DFT results

formula & space group & case & theory & remark & result \\
\hline
ZrTiV4Mo6 & #12 & - & SevenNet-0 (machine-learned potential) & - & shear modulus (Hill average) 24.44 GPa; Young's modulus (Hill average) 70.51 GPa; highest zone-centre vibration of the computed cell 238.9 cm⁻¹; energy of mixing from TiV2Mo3 and ZrV2Mo3 in the Cmmm structure 7.866 meV/atom; Poisson's ratio (Hill average) 0.443; longitudinal speed of sound in a polycrystal 5.382 km/s \\
NbZrTa2Si2 & #42 & - & r2SCAN & - & energy of formation -0.65 eV per atom \\
MgRuSn & #47 & constrained to the MgRuGa lattice & HSE06 & without LO-TO splitting & top optical phonon 375 cm⁻¹ \\
Cs4BeSb2 & #166 & - & HSE06 & - & energy of formation -0.44 eV per atom \\